| formula | space group | case | theory | remark | result |
|---|---|---|---|---|---|
| Pd$_3$Te$_4$ | No. 166 | - | r2SCAN+rVV10 | - | B$_0$ 65 GPa |
| pyrochlore neodymium hafnate | - | neutral O-site vacancy | r²SCAN | 4f moments left out | change in total supercell magnetisation on introducing a vacancy 0.00 μ_B |
| RhPt3 | I4/mmm | - | r²SCAN | - | theoretical density 18.93 g/cc; energy above the lowest-energy combination of other phases -1 meV atom⁻¹; DOS at the Fermi level 1.26 per eV per atom |
| Ta3Si | P42/n | (210) surface | GGA-PBEsol | - | specific surface energy 2.85 J/m^2 |
| olivine-type lithium manganese arsenate | - | (201) surface | r2SCAN+U | may be polar | specific surface energy 0.75 J/m^2 |
| cesium thiocyanate | No. 62 | (100) surface | r2SCAN+rVV10 | - | specific surface energy 0.22 J/m^2 |
| K$_4$ThO$_4$ | No. 12 | - | G0W0@r2SCAN | - | quasi-particle gap from single-shot GW 3.31 eV |
| Mn$_2$Pd$_3$ | No. 65 | - | r²SCAN | - | B$_0$ 147 GPa |
| La$_3$MgO | No. 221 | - | r²SCAN | - | computed VBM–CBM gap 0.00 eV |
| RbPaF$_6$ | No. 67 | - | HSE | - | computed VBM–CBM gap 6.38 eV |
| Zr$_3$GaO | No. 63 | (130) surface | RPBE | - | H adsorption energy (RPBE) -1.16 eV |
| InCrO$_3$ | No. 161 | - | r²SCAN | - | theoretical density 6.50 g/cc; energy above the lowest-energy combination of other phases 50 meV atom⁻¹; cohesive energy E$_c$ 4.97 eV/atom |
| EuZn$_5$ | No. 191 | (11$\bar{2}$1) surface | r²SCAN | on (11−21), next to Eu and Zn | r2SCAN dissociative adsorption energy of NH$_3$ (adjacent fragments) -0.88 eV |
| Zn2Mn3O8 | P63mc | - | HSE | - | computed VBM–CBM gap 2.98 eV |
| chalcopyrite copper indium diselenide | No. 122 | N at an interstitial site | the study of a defect (r2SCAN, against HSE06's band edges) | - | energy of formation of the defect with the Fermi energy at the gap centre, in the growth limit that favours it 3.87 eV; ΔE$_f$ of the interstitial (E$_F$ at mid-gap, μ of the pure element) 2.84 eV |
| Ti2Ta3Mo4 | I4/mmm | (107) surface | LDA | - | specific surface energy 2.83 J/m^2 |